We ran HSE06//r²SCAN+rVV10 on the removal of one surface atom as H2O(g) on HCl/Cu<sub>2</sub>O(111) (9.7 molecules nm⁻² adsorbed on the clean surface) (1.24 nm² slab cell) (remark: not checked against measurements; a rebuilt layer, which a real surface needn't reach; an upper bound) and found that its removal energy (at the easiest site found, with any ligands taken from the surface) is 0.57 eV.

We ran BEEF-vdW on rev-vdW-DF2 geometries on an ordered monolayer of the carboxylic acid C8H8O2 (R-COOH → RCOO* + ½ H2, R = benzyl) on bare (111)-oriented aluminum surface (3.63 molecules/nm², 1 per cell) (remark: this kind of calculation missed its lab check; such changes were mostly too negative; a thicker slab binds a little more weakly) and found that its change in work function on coating is -1.22 eV.

We ran LAK on r²SCAN+rVV10 geometries on Sn-substituted 2H-MoSe<sub>2</sub> (P63/mmc, 4.17% of Mo replaced, N_Sn = 6.7×10²⁰ cm⁻³) (layered bulk crystal, periodic neutral dopants, pristine r2SCAN+rVV10 cell, no SOC) (remark: not checked against measurements; one dopant per cell can't show mixed charge states) and found that its number of free carriers per dopant in the host's bands is 0.00.

When the F_O defect in a-In-Zn-O (In/Zn = 1/2) (site: O, original first shell: 3 Zn at 1.92/1.99/2.06 Å + 1 In at 2.28 Å) is calculated with DFT (r2SCAN) (remark: a learned potential made the glass; not checked against measurements; one site in one model; includes a lasting rearrangement of the glass), the Fermi level, counted upwards from the conduction band minimum, at which the ion takes two electrons and parts into a neutral O vacancy and a distant ion (charge +1) is 1.02 eV.

We ran DFT (r2SCAN) on H_i close to the Si(001)–Si<sub>2</sub>N<sub>2</sub>O boundary (d = 2.7 Å into Si from interface 1, N-bonded (1) for q = +1, Si-bonded (1) for q = -1) (remark: one site in one model; a metastable level in HSE06; the same calculation in HSE06 missed its lab check) and found that its transition level above valence band of Si (0/-1) is 0.47 eV.

We ran ωB97X-D3(BJ) on the oxidative addition reaction RhCl(CO) + SiHCl<sub>3</sub> → RhH(SiCl<sub>3</sub>)Cl(CO) in the gas phase and found that its reaction entropy at 298 K and 1 bar is -160.3 J/(mol K) and its zero-point contribution to the reaction enthalpy is 4.0 kJ/mol.

We ran HSE06 ΔSCF on r²SCAN geometries on a Sn-for-Hf substitution neighboring N at an interstitial site in monoclinic hafnia (charge +1, atom: N with 2 O at 1.46 to 1.52 Å and 2 Hf at 2.15 to 2.43 Å, part of the defect) (remark: such values missed their lab check) and found that its core-level N 1s binding-energy shift (relative to N on O's site at charge -1) is 5.69 eV.

When an O atom (of a hydroxyl; neighbours Zn at 1.92 Å (which has 4 O), In at 2.46 Å (4 O), In at 2.59 Å (6 O); H at 0.992 Å; 0.99 Å from the defect) at interstitial H (charge -1; as a hydroxyl; nearest metals Zn at 2.5 Å, In at 2.8 Å, In at 3.0 Å, In at 3.1 Å and Zn at 3.2 Å) in amorphous InGaZnO_x (In/Ga/Zn molar ratio 2/1/2) is calculated with HSE06 on r²SCAN geometries (remark: such values missed their lab check; a learned potential made the glass; metals trap two of the electrons, and in HSE06 such forms are almost never as stable as charge +1), the quadrupole coupling C_Q of ¹⁷O is -4.53 MHz and the field-gradient asymmetry η is 0.83.

When the etch step *AlF2 + HF(g) → *AlF2-F + H (on 1 O), where F is shared with Al (HF splitting its H-F bond; once the site has reacted with 2 HF) on bare α-Al2O3(0001) (1.37 nm² cell) is calculated with HSE06-D3(BJ)//r²SCAN+rVV10 (remark: not checked against measurements), the reaction energy (from the separated reactants to the product) is -3.27 eV.

We ran DFT (LDA) on a single CuInP<sub>2</sub>S<sub>6</sub>-type layer of CuAlP<sub>2</sub>Se<sub>6</sub> (relaxed from a polar starting point, upward polarization) (remark: the same calculation in r2SCAN+rVV10 missed its lab check; another form is lower than the polar one) and found that its height of the mobile cation above the layer's middle is 1.062 Å.

We ran LAK on r²SCAN geometries on an O atom (neighbours In at 2.04 Å (which has 5 O), In at 2.07 Å (5 O), In at 2.15 Å (6 O); 2.74 Å from the defect) at an O vacancy holding one H (charge -1; as H on metal; the missing O was bonded to 3 In and 1 Zn; nearest metals In at 2.1 Å, In at 2.1 Å, Zn at 2.2 Å, In at 2.6 Å and Zn at 3.7 Å) in amorphous InGaZnO_x (In/Ga/Zn molar ratio 10/1/1) (remark: such values missed their lab check; a learned potential made the glass; it may ionize in a larger cell; metals trap two of the electrons, and in HSE06 such forms are almost never as stable as charge +1; the sign means little, as η is near 1) and found that its quadrupole coupling C_Q of ¹⁷O is -4.17 MHz and its field-gradient asymmetry η is 0.99.

We ran LAK ΔSCF on r²SCAN geometries on a Zn atom (with a share of the trapped electrons; neighbours O at 2.02, 2.03 and 2.11 Å; nearest metal Zn at 2.51 Å; 1.54 Å from the defect) at an O vacancy (charge 0; the missing O was bonded to 1 Ga and 3 Zn; nearest metals Zn at 1.5 Å, Zn at 1.6 Å, Zn at 1.6 Å, Ga at 2.6 Å and Zn at 3.2 Å) in amorphous gallium-zinc oxide (1:5 Ga:Zn) (remark: not checked against measurements; a learned potential made the glass) and found that its core-level Zn 2p binding-energy shift (relative to its element's mean in the defect-free film) is 0.04 eV.

We ran HSE06 on r²SCAN geometries on an O atom (bonded to 2 In and 1 Ga at 1.87 to 2.10 Å) (the lower in coupling of 2 such) in amorphous indium-gallium oxide (2:1 In:Ga) (defect-free, melt-quenched sample 6) (remark: such values missed their lab check; a learned potential made the glass) and found that its quadrupole coupling C_Q of ¹⁷O is 4.72 MHz.

When GaSe-prototype AlTe (one layer) over a polar α-In<sub>2</sub>Se<sub>3</sub>-prototype In<sub>2</sub>S<sub>3</sub> monolayer (1×1/1×1, polar layer adapted to the lattice by strain, P toward GaSe-type AlTe, stacked on the fourfold-metal face) is calculated with rev-vdW-DF2 (remark: not checked against measurements), the electrostatic potential step (vacuum above minus below) is 1.571 V.

We ran DFT (LDA) on wurtzite-structure AlN containing 25 at.% magnesium and 25 at.% germanium relative to total cations (zero pressure, single Al<sub>24</sub>Mg<sub>12</sub>Ge<sub>12</sub>N<sub>48</sub> SQS realization, uniform (no nucleation or domain walls) switching through the layered hexagonal structure) (remark: not checked against measurements) and found that its switching barrier is 230.9 meV per formula unit, its energy of the reversed state relative to the start, with the dopants left in place is 12.1 meV per formula unit and its spontaneous polarization (half the charge switched along c) is 131.9 μC/cm².

When the reaction O-W(NtBu)2(NMe2)* + H2O + H2O → O-W(NtBu)2(OH)* + HNMe2 + H2O (co-reactant's ligand exchange; following O-H* + W(NtBu)2(NMe2)2 → O-W(NtBu)2(NMe2)* + HNMe2; the grafted W is bonded to one O of the surface) on α-cristobalite SiO2(101) with 4.9 single silanols per nm² (1.63 nm² cell) is calculated with rev-vdW-DF2//r²SCAN+rVV10 (remark: not checked against measurements), the co-adsorption energy of both molecules before reaction (negative if bound) is -0.55 eV, the reaction energy (from the separated reactants to the separated products) is 0.16 eV, the reaction energy (from the separated reactants to the separated products, at the best site found) is 0.04 eV, the reaction energy (from the separated reactants to the adsorbed products, before desorption) is -1.26 eV and the desorption energy of both gaseous products is 1.41 eV.

When the reaction Ga* + 3 F* + 3 HBr(g) → Ga vacancy + GaBr3(g) + 3 HF(g) at a top Ga atom (originally bonded to 5 F) on 5-fold site on the GaF<sub>3</sub>(01-12) surface (2.01 nm² slab cell) is calculated with HSE06-D3(BJ)//r²SCAN+rVV10 (remark: r2SCAN+rVV10 missed its lab check on which materials etch), the overall reaction energy per atom removed is 2.42 eV.

We ran r²SCAN+rVV10 on one CH4 molecule in non-crystalline GeS<sub>2</sub> (at the transition state in the bottleneck of one simulation cell, centered 2.3 Å from the nearest atom of the unperturbed glass, shortest contact H···S 2.63 Å) (remark: a learned potential made the glass; the top is approximate, as no saddle converged) and found that its Bader charge of the molecule is -0.01 e, its longest bond length in the molecule is 1.091 Å, its largest displacement of an atom of the glass is 1.00 Å and its strain energy of the glass is 0.43 eV.

When the etch step (*Si)3SiH + Br(g) → (*Si)3Si• + HBr(g) (Br• taking H) on H/Si(111) at a coverage of one H on every top-layer Si atom (A<sub>cell</sub> = 1.15 nm²) is calculated with r²SCAN+rVV10 (remark: the saddle may be that of another motion; so low a frequency is only rough), the lower bound on the transition state's imaginary frequency is 14 cm-1.

When TaF<sub>5</sub>* dissociation into TaF<sub>4</sub>* and F* on Si-terminated TaSi<sub>2</sub>(10-12) with 13.8 preadsorbed H atoms per nm² (slab cell with a surface area of 1.53 nm²) is calculated with harmonic transition-state theory on rev-vdW-DF2 (remark: this method missed its lab check on clean surfaces' barriers; the layer rearranges into a higher form than its reference, and a lower one may exist; may be too fast, as any rise to the separated fragments isn't counted), the log10 of the forward rate constant in s⁻¹ (200 °C) is 2.8, the log10 of the forward rate constant in s⁻¹ (300 °C) is 4.4, the log10 of the forward rate constant in s⁻¹ (400 °C) is 5.5 and the log10 of the reaction probability per collision from the gas (300 °C, if the layer doesn't block it) is -7.1.

We ran HISS on an Ag-for-Si substitution in 3C-silicon carbide (total spin moment of 2 μB in the +1 charge state and 3 μB in the 0 charge state) (remark: such values missed their lab check) and found that its emission width at 0 K (electron capture at charge +1) is 0.32 eV.

When the substitutional-interstitial Cu-B pair (Cu on the Mo site) in Mo (molybdenum) (space group No. 229) (separated by 2.05 Å, 2 host atoms adjacent to both, 4 Mo around B, 108-site supercell) is calculated with DFT (r2SCAN) (remark: not checked against measurements; the interaction reaches far, so further shells and periodic images may matter), the binding energy (positive if they attract) is 0.001 eV.

When *SiH(CH<sub>3</sub>)<sub>3</sub> → *SiH(CH<sub>3</sub>)<sub>2</sub> + *CH<sub>3</sub> on Ir(111) (CH<sub>3</sub> precoverage 7.8 nm⁻²) (slab cell with a surface area of 1.03 nm²) is calculated with optB88-vdW//rev-vdW-DF2 (remark: the same calculation in rev-vdW-DF2 missed its lab check on clean surfaces' barriers; only an estimate, as no saddle converged), the activation barrier from the adsorbed reactant is 2.96 eV, the energy of the transition state relative to the gas-phase reactant is 2.53 eV and the energy of the transition state less that on the clean surface, both relative to the gas is 2.01 eV.

When interstitial H in amorphous Ga-Sn oxide (Ga:Sn = 1:1) (mean over sites) is calculated with HISS (remark: a learned potential made the glass; not checked against measurements; in r2SCAN it would probably ionise first at some sites), the lowest single-hop barrier (charge -1, H moves among the metals) is 1.32 eV.